Simulation summary

Compound & Space group & Method & Formation enthalpy [eV/atom] \\
\hline
TiCrC2 & R3m & r2SCAN+rVV10 & -0.44 \\